crystal & case & method & atoms-in-molecules (AIM) Bader charge of La [e] & d$_{min}$(La–surface) [Å] \\
\hline
LaF$_{3}$(0001) surface & top La atom (originally bonded to 9 F), 1.33 nm² surface cell & r2SCAN+rVV10 & 2.39 & 2.37 \\